Simulation summary

- SiH₃F on Ir(211): detailed balance with unit sticking on r2SCAN+rVV10//rev-vdW-DF2 (remark: the same calculation in rev-vdW-DF2 missed its lab check on binding energies; some starts fell apart, so it may be short-lived) log10 of the desorption rate constant in s⁻¹ (200 °C) 10.3, log10 of the desorption rate constant in s⁻¹ (300 °C) 10.9, log10 of the desorption rate constant in s⁻¹ (400 °C) 11.4
- B at the Σ5 (310)[001] symmetric tilt grain boundary in bcc Mo, one solute atom per 0.78 nm²: RPBE (remark: only its sign in r2SCAN was checked against measurements) Rice-Wang change in the work of separation per solute atom (negative if embrittling) (solute at its most stable site on either fracture surface) 0.46 eV
- gas-phase dissociation MoO(acac) → MoO + acac, acac: acetylacetonato: ωB97M-V//ωB97X-D3(BJ) (remark: not checked against measurements; a ground state's spin is unsure) bond dissociation energy at 0 K 5.10 eV
- amorphous InGaZnO4, In atom (bonded to 5 O; to 6 O without the defect; 2.65 Å from the defect) at an O vacancy holding one H (charge -1; as H on metal; the missing O was bonded to 1 In, 1 Ga and 2 Zn; nearest metals Zn at 1.9 Å, Zn at 2.1 Å, In at 2.7 Å, Ga at 2.7 Å and Zn at 3.1 Å): HSE06 on r2SCAN geometries (remark: such values missed their lab check, which had only other elements; a learned potential made the glass; metals trap two of the electrons, and in HSE06 such forms are almost never as stable as charge +1) quadrupole coupling C_Q of ¹¹⁵In -207 MHz
- the gas-phase dissociative ionization e⁻ + MoO2MeCl → MoO2Me + Cl⁺ + 2 e⁻: PBE0-D3(BJ)//ωB97X-D3(BJ) (remark: not checked against measurements) thermochemical threshold energy at 0 K 17.48 eV
- layered hexagonal (held flat) ZnO, clamped to the wurtzite phase's (0001) plane at -2% biaxial strain: HSE06 on r2SCAN+rVV10 geometries (remark: this method missed its lab check) calculated band gap 2.86 eV
- gas-phase dissociation IrCp(CO)(N2) → IrCp(N2) + CO: ωB97M-V//ωB97X-D3(BJ) (remark: not checked against measurements) bond dissociation energy at 0 K 2.66 eV
- bare Ru(0001), reaction HfCp(OMe)3 → C8H13HfO3* + H* (by C-H scission; HfCp(OMe)3 = (cyclopentadienyl)trimethoxohafnium) at a full inhibitor layer of acetic acid (bound by AcOH → C2H3O2* + ½ H2; 7.6 per nm²), less one molecule per cell,, 1.57 nm² cell: optB88-vdW//r2SCAN+rVV10 (remark: not checked against measurements) transition-state energy (relative to the separated reactants) 0.82 eV, activation barrier (from the adsorbed state) 1.79 eV, shift of the transition-state energy by the inhibitor (inhibited less uninhibited surface, each at its best site) 2.64 eV, reaction energy (from the separated reactants to the adsorbed products) 0.63 eV
- amorphous Al₂O₃ with 7.2×10¹⁴ OH/cm², reaction OH* + OctSH → C8H17S* + H2O (OctSH = 1-octanethiol), 2.22 nm² periodic slab model: r2SCAN+rVV10 (remark: this method missed its lab check on barriers; a lower path may exist; one patch of a glass that a learned potential made; the slab has a lower form) activation barrier (from the adsorbed state) 1.11 eV, transition-state energy (relative to the separated reactants) -0.21 eV
- gas-phase reaction Pb(NMe2)4 → Pb(NMe2)3 + NMe2: a collision-limit estimate on PBE0-D3(BJ) (remark: not checked against measurements; at the collision or kT/h limit) log10 of an upper bound on the high-pressure rate constant in s⁻¹ (300 °C) 13.1, log10 of an upper bound on the high-pressure rate constant in s⁻¹ (400 °C) 13.1
- gaseous MnI(CO)4, name: tetracarbonyliodomanganese: PBE0-D3(BJ)//ωB97X-D3(BJ) (remark: not checked against measurements) adiabatic electron affinity 2.58 eV
- the Σ3 (55-4)/(-1-18)[1-10] asymmetric tilt grain boundary in fcc Al: DFT (r2SCAN) (remark: this method missed its lab check) grain boundary energy 0.505 J/m², excess volume per area 0.30 Å
- bare Cu(111), (cyclopentadienyl)tris(dimethylamido)hafnium adsorbed on a full inhibitor layer of pyridine (bound by pyridine → C5H4N* + ½ H2; 4.7 per nm²), 1.48 nm² cell: optB88-vdW//r2SCAN+rVV10 (remark: not checked against measurements) molecular adsorption energy (negative if bound) -0.82 eV
- MgO [Fm-3m, #225], P-for-O substitution, charge +1, spin 1, about D3d symmetry, nucleus: O with 6 Mg at 2.10 to 2.16 Å, 2.96 Å from the atom with the most spin, mean of 6 alike: hybrid DFT (HSE06) principal ¹⁷O hyperfine value (smallest in size) -6.23 MHz, principal ¹⁷O hyperfine value (middle in size) -6.30 MHz, principal ¹⁷O hyperfine value (largest in size) -25.4 MHz, core-polarization part of the isotropic ¹⁷O hyperfine coupling 5.14 MHz
- Si + Cs system (two neutral atoms in free space), collision treated classically, repulsive wall only, lowest state found, as a function of relative translational energy: scalar-relativistic LDA (remark: not checked against measurements) momentum-transfer cross section (at 100 eV) 4.64 Å², momentum-transfer cross section (at 300 eV) 2.62 Å², momentum-transfer cross section (at 1000 eV) 1.29 Å², momentum-transfer cross section (at 3000 eV) 0.606 Å²
- gas-phase dissociation ZnCl2(PH3)⁺ (in loosely held pieces) → ZnCl(PH3) + Cl⁺: ωB97M-V//ωB97X-D3(BJ) (remark: not checked against measurements; DFT may falsely share the charge between the ion's pieces) dissociation energy at 0 K 7.97 eV